First-principles data

PBE0-D3(BJ) gives the gas-phase reaction SeH(OSiMe3) → SeH + OSiMe3 a d(Se-O) to the leaving ligand in the reactant of 1.792 Å, a cumulative Wiberg-Mayer bond order of the leaving ligand to the remaining fragment of 0.88, an inverse compliance constant of the breaking bond of 357 N/m, a q_Bader(leaving ligand) in the reactant of -0.48 e and a ΔE_elec for dissociation into unrelaxed fragments of 275 kJ/mol.
PBE0-D3(BJ) predicts that the gas-phase reaction Se(OMe)2 → Se(OMe) + OMe has a d(Se-O) to the leaving ligand in the reactant of 1.778 Å, a cumulative Wiberg-Mayer bond order of the leaving ligand to the remaining fragment of 0.88, an inverse compliance constant of the breaking bond of 354 N/m, a q_Bader(leaving ligand) in the reactant of -0.49 e and a ΔE_elec for dissociation into unrelaxed fragments of 247 kJ/mol.
PBE0-D3(BJ) gives the gas-phase reaction SeMe(OtBu) → SeMe + OtBu a d(Se-O) to the leaving ligand in the reactant of 1.798 Å, a cumulative Wiberg-Mayer bond order of the leaving ligand to the remaining fragment of 0.87, an inverse compliance constant of the breaking bond of 334 N/m, a q_Bader(leaving ligand) in the reactant of -0.48 e and a ΔE_elec for dissociation into unrelaxed fragments of 244 kJ/mol.